Computed values

Compound & Symmetry & Functional & K$_0$ [GPa] \\
\hline
Sr$_3$Zr$_2$O$_7$ & I4/mmm & r²SCAN & 140 \\